DFT results

Hf3Zr2Bi2 (C2/m) was studied in r²SCAN, where its bare plasma frequency ωpl equals 2.50 eV, its root-mean-square Fermi velocity equals 2.90 ×10⁵ m/s, its bulk resistivity × electron mean free path equals 24.2 ×10⁻¹⁶ Ω m², its minimum plasma frequency equals 2.14 eV, its maximum plasma energy ħω_p equals 2.83 eV and its ρ0λ along the best axis equals 19.8 ×10⁻¹⁶ Ω m².
Within r²SCAN, Ca₂Pd₉Sr (R3̄m, rhombohedral) is found to have a bare plasma frequency ωpl of 3.02 eV, a root-mean-square Fermi velocity of 2.81 ×10⁵ m/s, a bulk resistivity × electron mean free path of 18.2 ×10⁻¹⁶ Ω m², a minimum plasma frequency of 2.36 eV, a maximum plasma energy ħω_p of 3.30 eV and a ρ0λ along the best axis of 15.1 ×10⁻¹⁶ Ω m².
Within r²SCAN, CuInLa₄ (C2/c, monoclinic) is found to have a bare plasma frequency ωpl of 2.23 eV, a root-mean-square Fermi velocity of 2.34 ×10⁵ m/s, a bulk resistivity × electron mean free path of 25.0 ×10⁻¹⁶ Ω m², a minimum plasma frequency of 1.69 eV, a maximum plasma energy ħω_p of 2.51 eV and a ρ0λ along the best axis of 20.4 ×10⁻¹⁶ Ω m².
Within r²SCAN, Cu₅MnPd₂ (Pbam, orthorhombic) is found to have a bare plasma frequency ωpl of 4.89 eV, a root-mean-square Fermi velocity of 6.74 ×10⁵ m/s, a bulk resistivity × electron mean free path of 15.0 ×10⁻¹⁶ Ω m², a minimum plasma frequency of 4.64 eV, a maximum plasma energy ħω_p of 5.15 eV and a ρ0λ along the best axis of 13.6 ×10⁻¹⁶ Ω m².
NiTi₂V₃ (R3̄m, rhombohedral) was studied in r²SCAN, where its bare plasma frequency ωpl equals 3.13 eV, its root-mean-square Fermi velocity equals 2.47 ×10⁵ m/s, its bulk resistivity × electron mean free path equals 13.5 ×10⁻¹⁶ Ω m², its minimum plasma frequency equals 2.62 eV, its maximum plasma energy ħω_p equals 3.36 eV and its ρ0λ along the best axis equals 12.1 ×10⁻¹⁶ Ω m².
AsLa₆S₃Se₂ (C2/m, monoclinic) was studied in r²SCAN+rVV10, where its bare plasma frequency ωpl equals 3.67 eV, its root-mean-square Fermi velocity equals 5.47 ×10⁵ m/s, its bulk resistivity × electron mean free path equals 21.1 ×10⁻¹⁶ Ω m², its minimum plasma frequency equals 3.19 eV, its maximum plasma energy ħω_p equals 3.90 eV and its ρ0λ along the best axis equals 19.0 ×10⁻¹⁶ Ω m².
Within r²SCAN, Bi₂IrO₆ (Pc, monoclinic) is found to have a bare plasma frequency ωpl of 0.37 eV, a root-mean-square Fermi velocity of 1.12 ×10⁵ m/s, a bulk resistivity × electron mean free path of 428 ×10⁻¹⁶ Ω m², a minimum plasma frequency of 0.18 eV, a maximum plasma energy ħω_p of 0.45 eV and a ρ0λ along the best axis of 296 ×10⁻¹⁶ Ω m².
Fe₃NbTa₂ (P4/mmm, tetragonal) was studied in r²SCAN, where its bare plasma frequency ωpl equals 5.09 eV, its root-mean-square Fermi velocity equals 4.60 ×10⁵ m/s, its bulk resistivity × electron mean free path equals 9.33 ×10⁻¹⁶ Ω m², its minimum plasma frequency equals 4.78 eV, its maximum plasma energy ħω_p equals 5.24 eV and its ρ0λ along the best axis equals 8.73 ×10⁻¹⁶ Ω m².
Ga₂In₃Mg₄ (C2/m, monoclinic) was studied in r²SCAN, where its bare plasma frequency ωpl equals 6.29 eV, its root-mean-square Fermi velocity equals 10.4 ×10⁵ m/s, its bulk resistivity × electron mean free path equals 13.9 ×10⁻¹⁶ Ω m², its minimum plasma frequency equals 4.45 eV, its maximum plasma energy ħω_p equals 7.23 eV and its ρ0λ along the best axis equals 10.9 ×10⁻¹⁶ Ω m².
B₂Co₃Zn (C2/m, monoclinic) was studied in r²SCAN, where its bare plasma frequency ωpl equals 2.00 eV, its root-mean-square Fermi velocity equals 2.06 ×10⁵ m/s, its bulk resistivity × electron mean free path equals 27.2 ×10⁻¹⁶ Ω m², its minimum plasma frequency equals 1.00 eV, its maximum plasma energy ħω_p equals 2.82 eV and its ρ0λ along the best axis equals 15.0 ×10⁻¹⁶ Ω m².
Within r²SCAN, Mg₄Pd₃Zn (P4/mmm, tetragonal) is found to have a bare plasma frequency ωpl of 6.56 eV, a root-mean-square Fermi velocity of 9.24 ×10⁵ m/s, a bulk resistivity × electron mean free path of 11.1 ×10⁻¹⁶ Ω m², a minimum plasma frequency of 5.95 eV, a maximum plasma energy ħω_p of 6.85 eV and a ρ0λ along the best axis of 9.81 ×10⁻¹⁶ Ω m².
HfNV (P4/nmm, tetragonal) was studied in r²SCAN, where its bare plasma frequency ωpl equals 4.73 eV, its root-mean-square Fermi velocity equals 5.83 ×10⁵ m/s, its bulk resistivity × electron mean free path equals 13.4 ×10⁻¹⁶ Ω m², its minimum plasma frequency equals 4.61 eV, its maximum plasma energy ħω_p equals 4.95 eV and its ρ0λ along the best axis equals 12.5 ×10⁻¹⁶ Ω m².
CaLaAg2 (P4/mmm) was studied in r²SCAN, where its bare plasma frequency ωpl equals 4.48 eV, its root-mean-square Fermi velocity equals 5.63 ×10⁵ m/s, its bulk resistivity × electron mean free path equals 14.3 ×10⁻¹⁶ Ω m², its minimum plasma frequency equals 3.94 eV, its maximum plasma energy ħω_p equals 4.72 eV and its ρ0λ along the best axis equals 13.1 ×10⁻¹⁶ Ω m².
I₂MoO (C2/m, monoclinic) was studied in r²SCAN+U+rVV10, where its bare plasma frequency ωpl equals 2.70 eV, its root-mean-square Fermi velocity equals 7.92 ×10⁵ m/s, its bulk resistivity × electron mean free path equals 54.1 ×10⁻¹⁶ Ω m², its minimum plasma frequency equals 0.04 eV, its maximum plasma energy ħω_p equals 4.67 eV and its ρ0λ along the best axis equals 18.1 ×10⁻¹⁶ Ω m².
Within r²SCAN, Cu₂HfSc₃ (P4/mmm, tetragonal) is found to have a bare plasma frequency ωpl of 3.23 eV, a root-mean-square Fermi velocity of 3.14 ×10⁵ m/s, a bulk resistivity × electron mean free path of 16.3 ×10⁻¹⁶ Ω m², a minimum plasma frequency of 2.30 eV, a maximum plasma energy ħω_p of 3.61 eV and a ρ0λ along the best axis of 13.5 ×10⁻¹⁶ Ω m².
Ca2Ir3Ga (R-3m) was studied in r²SCAN, where its bare plasma frequency ωpl equals 3.37 eV, its root-mean-square Fermi velocity equals 3.53 ×10⁵ m/s, its bulk resistivity × electron mean free path equals 16.9 ×10⁻¹⁶ Ω m², its minimum plasma frequency equals 3.08 eV, its maximum plasma energy ħω_p equals 3.87 eV and its ρ0λ along the best axis equals 15.6 ×10⁻¹⁶ Ω m².